First-principles data

Sb on W's site in amorphous W39Si23N38 (mean over sites) was studied in DFT (r2SCAN) (remark: a learned potential made the glass), where its Bader effective charge of Sb, positive for electron loss equals 0.32 e, its Bader volume of Sb equals 19.2 Å³, its local magnetic moment of Sb equals 0 μB and its shortest Sb–X distance (X = any atom) equals 2.29 angstrom.

an extra Sb atom in OSG (SiCOH) with a CH3:Si ratio of 1:3 (charge state -1, averaged over the lowest-energy site in each cell) was studied in DFT (r2SCAN) (remark: the glass is a bond-switching model), where its Bader effective charge of Sb, positive for electron loss equals -0.11 e and its net spin magnetization equals 0.0 μB.

Within DFT (r2SCAN), a hydrogen–vacancy defect pair (H_i–V_Ga) in GaSb (defect charge of -2) is found to have a Bader atomic charge at a single Sb site (distance to defect centre: 2.3 Å) of 0.06 e, an average net Bader charge of 3 antimony atoms at a distance of 2.6 Å from the defect centre of -0.21 e, an average net Bader charge of 3 gallium atoms at a distance of 3.9 Å from the defect centre of 0.30 e, an average net Bader charge of 6 gallium atoms at a distance of 4.3 Å from the defect centre of 0.28 e and an average net Bader charge of 3 gallium atoms at a distance of 4.7 Å from the defect centre of 0.29 e.

Sb migration by the vacancy mechanism in RuAl (Pm-3m) (starting from Sb on Ru's site and a vacancy of Ru, whose lowest pair has Sb moved to Al's site) was studied in DFT (r2SCAN), where its Bader atomic charge of antimony in the transition-state configuration equals 0.26 e, its μ(Sb) at the transition state equals 0 μB, its V_rel (saddle point) equals 11.3 Å³, its shortest Sb-Ru interatomic distance at the saddle point equals 2.56 angstrom and its shortest Sb-Al interatomic distance at the saddle point equals 2.84 angstrom.